Calculations on MnCo2Pd (space group P4mm) (at 9 GPa) with r2SCAN yield a lowest optical phonon frequency at Γ (imaginary shown as negative) of 128.4 cm⁻¹.